Computed values

With HSE06, we obtain for a Ge dangling bond (backed by three Ge) near the interface of GeO2 on Ge(001) (1.5 Å into the Ge from interface 2, total charge 0, reaction: Ge-H + HF → Ge-F + H2) (remark: one path at one site in one model; not checked against measurements) a TS energy vs. isolated neutral passivated site + HF(g) of 1.88 eV, an energy of the final configuration relative to an isolated uncharged passivated centre and one HF molecule in vacuum of 0.23 eV and a total-energy change from separated reactants to separated products of -0.05 eV.